* N7Ti8 [Fm-3m]: r²SCAN volume 10.1 Å³/atom
* K2Se3Si [P-1]: r²SCAN+rVV10 bulk modulus 19 GPa